DFT results

Ge2ZrSiO6 (space group Pmm2) by DFT (PBEsol) -> volume 12.1 Å³ per atom
MgZn3O4 (space group #8), Cm order by rigid-ion Morse (force field) -> energy relative to the Pm order with 38% unlike pairs 0.117 meV/atom
GaAlB2N4 (space group #160) by DFT (PBEsol) -> calculated smallest direct gap 3.559 eV
InAlHf2O6 (space group P4/mmm) by DFT (PBEsol) -> volume 13.1 Å³ per atom
Mn3IrN (space group #115), -2.4% uniaxial strain along [100] by DFT (PBE) -> density of states within about 0.4 eV of the Fermi level 0.655 states/eV per atom, largest spin moment on one atom 2.700 μB, energy relative to the unstrained cell 6.975 meV/atom, uniaxial stress, positive in tension -7.991 GPa
YScIn2N4 (space group R-3m), -4.5% uniaxial strain along [11-20] by DFT (r2SCAN) -> energy relative to the unstrained cell 26.47 meV/atom, uniaxial stress, positive in tension -15.32 GPa
TiGeN2O (space group #9) by CHGNet 0.3.0+D3(BJ) (machine-learned potential) -> volume 15.0 Å³ per atom
Cu4Ga2O7 (space group #194) by DFT (PBEsol) -> net magnetic moment 0.20 μB per atom
La3Si2N3O4 (space group #71), +2.25% biaxial strain in the (001) plane by vdW-DF-cx -> hole mass (harmonic mean over directions) 1.906 m_e, energy relative to the unstrained cell 9.451 meV/atom, mean in-plane stress, positive in tension 5.278 GPa
WNb6 (space group #69), -1.2% uniaxial strain along [100] by DFT (PBEsol) -> longest distance from W to its first shell of neighbours 2.793 Å, mean transverse strain 0.438 %
AgMg (space group #166) by AM05 (remark: doubtful) -> mean Fermi velocity 11.61 10⁵ m/s
GeSi3O8 (space group #10), +1% biaxial strain in the (001) plane by GLLB-SC -> hole mass (harmonic mean over directions) 1.758 m_e
SrHgPI (space group #25) by MACE-MPA-0 (machine-learned potential) -> volume 36.1 Å³ per atom
antiperovskite La3AlN (space group #221) by DFT (PBEsol) -> volume 25.4 Å³ per atom
LaYO3 (space group #156) by DFT (PBE) -> formation energy -3.42 eV per atom
MoWO5 (space group #38) by vdW-DF-cx -> net magnetic moment 0.12 μB per atom